{"formula": "4H-silicon carbide", "case": "carbon-site manganese, 4H, C(k) site, q = +2, 3 unpaired electrons, off-center Mn resembling an interstitial-vacancy pair, phonon-carrier scattering neglected, defect concentration 1×10²⁰ cm⁻³", "xc": "PBEsol (partly with r2SCAN force constants) + T-matrix and Boltzmann transport", "remark": "the same calculation in r2SCAN missed its lab check on dopants that give free carriers; the defect's scattering is probably a little low; leaves out scattering by the defect's spin or reorientation; from a small supercell, whose images affect the defect strongly", "average inverse relaxation time for phonon-defect scattering at 2 THz (force-constant change ΔK only) [ns⁻¹]": 1.0, "average inverse relaxation time for phonon-defect scattering at 3 THz (force-constant change ΔK only) [ns⁻¹]": 11, "average inverse relaxation time for phonon-defect scattering at 4 THz (force-constant change ΔK only) [ns⁻¹]": 150, "average inverse relaxation time for phonon-defect scattering at 6 THz (force-constant change ΔK only) [ns⁻¹]": 110, "average inverse relaxation time for phonon-defect scattering at 8 THz (force-constant change ΔK only) [ns⁻¹]": 170, "average inverse relaxation time for phonon-defect scattering at 12 THz (force-constant change ΔK only) [ns⁻¹]": 160}